First-principles data

[GW (G₀W₀@r2SCAN)] Hf3TiS8 (C2/m): computed band gap = 1.11 eV
[LDA] BCl2F (Cmcm), at 3 GPa: computed band gap = 4.69 eV
[LDA] AlInSb2 (P3m1), +4.5% biaxial strain in the (11-20) plane: computed band gap = 0.00 eV
[HSE06] GeSi4C5 (P3m1), on the lattice of SnSi4C5: computed band gap = 2.39 eV
[optB88-vdW] K3Ta2BiO9 (P-3m1): computed band gap = 1.66 eV
[HSE03+SOC] Au2BaP2 (P21/m): computed band gap = 0.00 eV
[HSE06] BrCs5F3H (Cm): computed band gap = 4.44 eV
[DD-PBE0] AlIn3O12Sc4 (P-1): computed band gap = 5.50 eV